Simulation summary

## Ni₂CaP₂ [I4/mmm], cell and coordinates from the r²SCAN meta-GGA
r²SCAN + Boltzmann transport with a constant mean free path results
remark: this method missed its lab check; the bands' parts of the mean Hall coefficient nearly cancel, so unequal scattering could change even its sign
1/(e·abs(mean RH)) at 295 K: 23.6 ×10²² cm⁻³
carrier Hall mobility normalised to a mean free path of 1 nm at 295 K: 0.216 cm²/(V s)

## La3Ir2 [R-3], r2SCAN structure
PBEsol + Boltzmann transport with a constant mean free path results
remark: the same calculation in r2SCAN missed its lab check; the structure isn't fully relaxed
1/(e·abs(mean RH)) at 295 K: 1.04 ×10²² cm⁻³
carrier Hall mobility normalised to a mean free path of 1 nm at 295 K: 2.03 cm²/(V s)

## AlBaGe [P6̄m2], cell and coordinates from the r²SCAN meta-GGA
LAK + Boltzmann transport with a constant mean free path results
remark: the same calculation in r2SCAN missed its lab check; the lattice has imaginary phonons at 295 K in one or more functionals; so anisotropic that a polycrystal's value can lie far from the mean
1/(e·abs(mean RH)) at 295 K: 4.79 ×10²² cm⁻³
carrier Hall mobility normalised to a mean free path of 1 nm at 295 K: 0.561 cm²/(V s)

## famatinite-type Cu₃SbSe₄, cell and coordinates from the r²SCAN meta-GGA
PBEsol + Boltzmann transport with a constant mean free path results
remark: the same calculation in r2SCAN missed its lab check
1/(e·abs(mean RH)) at 295 K: 0.704 ×10²² cm⁻³
carrier Hall mobility normalised to a mean free path of 1 nm at 295 K: 2.14 cm²/(V s)

## YZnGa [P63/mmc], r2SCAN structure
LAK + Boltzmann transport with a constant mean free path results
remark: the same calculation in r2SCAN missed its lab check
1/(e·abs(mean RH)) at 295 K: 24.3 ×10²² cm⁻³
carrier Hall mobility normalised to a mean free path of 1 nm at 295 K: 0.126 cm²/(V s)

## lanthanum platinum borocarbide [I4/mmm], cell and coordinates from the r²SCAN meta-GGA
LAK + Boltzmann transport with a constant mean free path results
remark: the same calculation in r2SCAN missed its lab check
1/(e·abs(mean RH)) at 295 K: 2.75 ×10²² cm⁻³
carrier Hall mobility normalised to a mean free path of 1 nm at 295 K: 1.75 cm²/(V s)

## TaCoB2 [Pnma], r2SCAN structure, axes b < a < c
r²SCAN + Boltzmann transport with a constant mean free path results
remark: this method missed its lab check; the bands' parts of the mean Hall coefficient nearly cancel, so unequal scattering could change even its sign
1/(e·abs(mean RH)) at 295 K: 1.21 ×10²² cm⁻³
carrier Hall mobility normalised to a mean free path of 1 nm at 295 K: 1.75 cm²/(V s)

## Pt₃Hf₂ [I4/mmm], cell and coordinates from the r²SCAN meta-GGA
r²SCAN + Boltzmann transport with a constant mean free path results
remark: this method missed its lab check; the lattice has imaginary phonons at 295 K in one or more functionals
1/(e·abs(mean RH)) at 295 K: 8.72 ×10²² cm⁻³
carrier Hall mobility normalised to a mean free path of 1 nm at 295 K: 0.538 cm²/(V s)